First-principles data

| Formula | System | Functional | Remark | Thermodynamic charge-state transition energy (0/-2) from the top of the silicon valence band [eV] |
|---|---|---|---|---|
| near-interfacial O_i defect in the SiO2-on-Si(001) structure (model #2) | located 5.7 Å inside the amorphous SiO2 layer from interface 2, coordinated by 1 O + 1 Si at charge 0 and by 2 Si at charge -2 | DFT (r2SCAN) | one site in one model; the same calculation in HSE06 missed its lab check | 0.27 |